First-principles data

With r2SCAN+U, we obtain for SrFe(CO3)2 (P-1) (remark: without LO-TO splitting) a highest optical phonon frequency at Γ of 1455 1/cm. With r²SCAN, we obtain for SrGa<sub>12</sub>O<sub>19</sub> (P6<sub>3</sub>/mmc) (remark: has imaginary modes; without LO-TO splitting) a highest optical phonon frequency at Γ of 771 1/cm. Calculations on 6H-TlNiF<sub>3</sub> with r2SCAN+U (remark: without LO-TO splitting) yield a highest optical phonon frequency at Γ of 508 1/cm. With r²SCAN, we obtain for Ag8SF6 (R-3) (remark: without LO-TO splitting) a highest optical phonon frequency at Γ of 353 1/cm. With r²SCAN, we obtain for SrP<sub>8</sub>N<sub>14</sub> (Cmcm) (remark: without LO-TO splitting) a highest optical phonon frequency at Γ of 1579 1/cm. With r2SCAN+U, we obtain for Sc<sub>2</sub>AlMoO<sub>6</sub> (R3) (remark: without LO-TO splitting) a highest optical phonon frequency at Γ of 682 1/cm. With r²SCAN, we obtain for Gd<sub>5</sub>O<sub>4</sub>(SeO<sub>3</sub>)<sub>2</sub>Br<sub>3</sub> (C2/m) (remark: without LO-TO splitting) a highest optical phonon frequency at Γ of 883 1/cm. With r2SCAN+rVV10, we obtain for In<sub>7</sub>S<sub>10</sub> (R32) (remark: without LO-TO splitting) a highest optical phonon frequency at Γ of 373 1/cm. Calculations on CsMnF4 (P4/n) with r2SCAN+U (remark: without LO-TO splitting) yield a highest optical phonon frequency at Γ of 605 1/cm. Calculations on ZrCuGe<sub>2</sub> (P4/nmm) with r²SCAN (remark: without LO-TO splitting) yield a highest optical phonon frequency at Γ of 246 1/cm. Calculations on Bi2Ta3S6 (P63/mcm) with r²SCAN (remark: without LO-TO splitting) yield a highest optical phonon frequency at Γ of 397 1/cm. Calculations on Sm<sub>3</sub>FeAlS<sub>7</sub> (P6<sub>3</sub>) with r²SCAN (remark: without LO-TO splitting) yield a highest optical phonon frequency at Γ of 480 1/cm.